First-principles data

Within PBEsol, Au substituting for Ag (next to 10 Ag and 2 As) in Ag8As (space group I4/mmm) (1 in 24) is found to have a ΔE_sub of -0.1 eV. Within r²SCAN, the point defect Zn_In in In2 La6 N1 O1 (space group Fm-3m) (1 in every 8 substituted) is found to have a unit-cell parameter a of 10.21 angstrom, a mean dopant-site bond length (CN = 12) of 3.589 angstrom and a change in cell volume per atom of -0.384 %. Within r2SCAN+rVV10, Cu2 O8 Ru3 (space group C2/m) is found to have an average volume per atom of 11 Å³ per atom. Within PBEsol, the (010) surface of Mg5Rh6Te (space group Cmmm) (6.6 Å film) is found to have a density of states N(E) averaged over approximately E_F ± 0.2 eV of 0.603 states/eV per atom.